Computed values

compound, symmetry, system, functional, result
Al2 Ga1 Hf1 Ti1 W1, Cm, superlattice with a 1 + 1 repeat, r2SCAN, Hf–neighbour distance averaged over the 16 closest atoms 3.088 Å; Ti–neighbour distance averaged over the 16 closest atoms 3.088 Å
Fe7 Hf2, C2/m, -, PBEsol, Hf–neighbour distance averaged over the 16 closest atoms 2.865 Å